Simulation summary

| compound | space group | system | method | remark | result |
|---|---|---|---|---|---|
| trigonal Pd$_{3}$P$_{2}$S$_{8}$ | P-3m1, No. 164 | two-dimensional (2D) nanosheet, 1-layer slab | LDA | - | ionisation energy 6.23 eV |
| tetragonal W$_{3}$MoO$_{12}$ | P4, No. 75 | nitrogen at the oxygen position (N$_\text{O}$) (site 4 of 6), 4.17% N substitution | PBE | - | a 5.312 Å; c lattice constant 8.086 Å; average distance from the dopant site to its nearest neighbor 1.789 Å; ΔV$_{atom}$/V$_{atom}$ 0.355 % |
| monoclinic HfSe$_{2}$(001) | P2$_{1}$/c, No. 14 | 9.9 Å slab | HSE06@PBE | - | ionisation energy 5.72 eV |
| rhombohedral GeSb$_{2}$Se$_{4}$ | R3m, No. 160 | two-dimensional (2D) nanosheet, 1-layer slab | LDA | doubtful | CBM depth below vacuum 4.93 eV |